Computed values

CoTe2 (space group P-3m1), (0001) surface, no spin by r2SCAN+D4 -> work function 5.1 eV